{"compound": "C7H8N4O", "space_group": "P21, No. 4", "method": "HSE06+D3(BJ)", "remark": "doubtful: it relaxed to a cell whose proportions differ from the given one's by over 8%", "calculated band-gap energy [eV]": 4.67}
{"compound": "Cr6GaP", "space_group": "Pm-3, No. 200", "method": "hybrid DFT (HSE06)", "bulk modulus B0 [GPa]": 277}
{"compound": "YNi4InAl2", "space_group": "R-3m", "method": "MACE-MPA-0 (machine-learned potential)", "polycrystalline shear modulus in the Voigt-Reuss-Hill approximation [GPa]": 36.68, "Hill-averaged Young's modulus [GPa]": 95.99, "C11 [GPa]": 170.7, "C12 [GPa]": 71.41, "C13 [GPa]": 54.05, "C33 [GPa]": 93.24}
{"compound": "Fr2NaLiSe2", "space_group": "P-4m2", "method": "hybrid DFT (HSE06)", "volume [Å³/atom]": 32.8}
{"compound": "tetragonal rutile vanadium(IV) oxide", "system": "-0.75% uniaxial strain along [110]", "method": "DFT (r2SCAN)", "mean strain normal to the load axis [%]": 0.105}
{"compound": "KHCl2", "space_group": "I4/mcm, No. 140", "method": "r²SCAN+rVV10", "energy relative to the P21/m phase [meV atom⁻¹]": -40.93}
{"compound": "SnZn3", "space_group": "Pm-3m, No. 221", "method": "DFT (r2SCAN)", "remark": "doubtful", "Fermi-surface average of vF [10⁵ m/s]": 14.13}
{"compound": "RbFeGaF6", "space_group": "P312, No. 149", "system": "+3.6% shear strain between [0001] and [1-100]", "method": "DFT (r2SCAN)", "remark": "doubtful: the cells may differ in a second way, such as a distortion that only some of them made, so their differences needn't come from the stated change", "energy difference ΔE with respect to the unstrained lattice [meV atom⁻¹]": 0.207}
{"compound": "Dy2CuO4", "space_group": "I4/mmm, No. 139", "method": "DFT-PBEsol", "volume [Å³/atom]": 12.0}
{"compound": "PbMgS2", "space_group": "P3m1, No. 156", "system": "at 2 GPa", "method": "AM05", "average electron effective mass [mₑ]": 0.47}
{"compound": "ordered TiTa0.5Nb0.5NiAl5", "space_group": "I4/mmm, No. 139", "method": "HISS", "remark": "doubtful", "volume [Å³/atom]": 15.2}
{"compound": "NiSiS", "space_group": "Pca21", "method": "DFT (LDA)", "remark": "doubtful: it includes the strain energy of another functional's geometry", "ΔHf [eV/atom]": -0.62}
{"compound": "ordered In0.5Al0.5Se", "space_group": "P4/mmm, No. 123", "system": "on the lattice of InSbSe2", "method": "hybrid DFT (HSE06)", "electronic DOS in a window of about ±0.2 eV centered on the Fermi energy [states/eV per atom]": 0.455, "Fermi-surface average of vF [10⁵ m/s]": 8.130}
{"compound": "Y2Pt3Pd3", "space_group": "Pmmm, No. 47", "system": "+3% biaxial strain in the (001) plane", "method": "SevenNet-0 (machine-learned potential)", "volume [Å³/atom]": 18.0}
{"compound": "Au9CuAg2", "space_group": "Cmmm", "system": "at 4 GPa", "method": "DFT (r2SCAN)", "longest Cu–neighbour distance in the first coordination sphere [Å]": 2.831, "change in cell volume [%]": -2.533}
{"compound": "Mn4PdPt", "space_group": "Amm2, No. 38", "method": "MACE-MPA-0 (machine-learned potential)", "polycrystalline shear modulus in the Voigt-Reuss-Hill approximation [GPa]": 55.81, "Hill-averaged Young's modulus [GPa]": 138.7, "Poisson's ratio (Voigt–Reuss–Hill average)": 0.243, "longitudinal sound velocity vl (polycrystalline) [km/s]": 3.930, "aggregate shear-wave velocity VS [km/s]": 2.290, "Debye temperature ΘD from the average sound velocity [K]": 317.2}
{"compound": "CsSbN2", "space_group": "Fd-3m, No. 227", "method": "DFT-PBEsol", "calculated lowest direct bandgap [eV]": 0.176}
{"compound": "CaSb2RuO6", "space_group": "R3", "system": "-4.5% uniaxial strain along [0001]", "method": "hybrid DFT (HSE06)", "net magnetization [Bohr magnetons per atom]": 0.20}
{"compound": "Bi2Te3O10", "space_group": "C2/c", "system": "-2.25% biaxial strain in the (001) plane", "method": "DFT (r2SCAN)", "hole conductivity effective mass (directional harmonic mean) [mₑ]": 1.581, "energy difference ΔE with respect to the unstrained lattice [meV atom⁻¹]": 4.105, "mean biaxial stress (tension positive) [GPa]": -1.587}
{"compound": "Ni2Ge", "space_group": "P4/nmm", "system": "+1% biaxial strain in the (001) plane", "method": "DFT (r2SCAN)", "lattice strain perpendicular to the (001) planes [%]": -0.821}
{"compound": "KRhSe2", "space_group": "R-3m, No. 166", "system": "-1% uniaxial strain along [0001]", "method": "hybrid DFT (HSE06)", "remark": "doubtful", "hole conductivity effective mass (directional harmonic mean) [mₑ]": 1.364}
{"compound": "Co6Ag2FeNi", "space_group": "Amm2, No. 38", "method": "PET-OMat-S (machine-learned potential)", "bulk modulus B0 [GPa]": 96}
{"compound": "GeSc2S2Te2", "space_group": "Pmm2, No. 25", "system": "at 0.5 GPa", "method": "hybrid DFT (HSE06)", "remark": "doubtful", "calculated lowest direct bandgap [eV]": 1.215}
{"compound": "PtNi3Ge2", "space_group": "P-6m2, No. 187", "method": "DFT (r2SCAN)", "lattice parameter a [Å]": 4.106, "unit-cell parameter c [Å]": 5.260, "mass per unit volume [g/cm³]": 11.16, "⟨dNN⟩ [Å]": 2.411}
{"compound": "barium ferroniobate", "space_group": "Fm-3m, No. 225", "method": "mBEEF", "remark": "not the ground state", "largest local spin magnetic moment μ_spin [Bohr magnetons]": 4.131}
{"compound": "MgLa3N", "space_group": "Pmmm, No. 47", "system": "-1% biaxial strain in the (010) plane", "method": "DFT-PBEsol", "electronic DOS in a window of about ±0.2 eV centered on the Fermi energy [states/eV per atom]": 1.088, "energy difference ΔE with respect to the unstrained lattice [meV atom⁻¹]": 1.197, "mean biaxial stress (tension positive) [GPa]": -0.762}
{"compound": "Sn2Te", "space_group": "Cmcm", "method": "hybrid DFT (HSE06)", "electronic DOS in a window of about ±0.2 eV centered on the Fermi energy [states/eV per atom]": 0.370}
{"compound": "ZrSnSe2Te2", "space_group": "P2/m", "method": "DFT (LDA)", "frequency of the lowest Γ-point optical mode (negative values denote imaginary frequencies) [cm⁻¹]": 31.96}
{"compound": "TaRu8", "space_group": "I4/mmm, No. 139", "system": "+0.5% uniaxial strain along [001]", "method": "DFT (r2SCAN)", "electronic DOS in a window of about ±0.2 eV centered on the Fermi energy [states/eV per atom]": 1.087, "energy difference ΔE with respect to the unstrained lattice [meV atom⁻¹]": 0.313, "uniaxial stress (tension positive) [GPa]": 1.528}
{"compound": "GeMg4O5", "space_group": "I4/mmm, No. 139", "method": "DFT-PBEsol", "calculated band-gap energy [eV]": 0.00}
{"compound": "YZn2SbO6", "space_group": "R3, No. 146", "method": "hybrid DFT (HSE06)", "remark": "doubtful", "hole conductivity effective mass (directional harmonic mean) [mₑ]": 3.853}
{"compound": "YCoNiAs2", "space_group": "P4/nmm, No. 129", "method": "SOGGA", "volume [Å³/atom]": 15.1}